Computed values

Nb substituting for Ta in Mg2ScTa (space group Pmm2) (12.5% Nb) was studied in PBEsol, where its D(E) averaged from about 0.4 eV below to about 0.4 eV above EF equals 0.948 states/eV per atom.